DFT results

transition-state theory on r²SCAN+rVV10 predicts that MoCl5 adsorbed on a full inhibitor layer of (tert-butyl)(dimethylamino)dimethylsilane (bound by SiMe2(tBu)(NMe2) + H* → SiC6H15* + C2H7N; 2.1 per nm²) on amorphous SiO$_2$ with 4.1×10¹⁴ OH/cm² (1.45 nm² cell) (remark: not checked against measurements; one patch of a glass that a learned potential made; the slab has a lower form; with estimated vibrations) has a Arrhenius activation energy of molecular desorption (400 °C) of 0.56 eV, a log10 of the prefactor of molecular desorption in s⁻¹ (400 °C) of 16.5, a log10 of the rate constant of molecular desorption in s⁻¹ (250 °C) of 11.1, a log10 of the rate constant of molecular desorption in s⁻¹ (400 °C) of 12.3 and a log10 of the rate constant of molecular desorption in s⁻¹ (550 °C) of 13.1.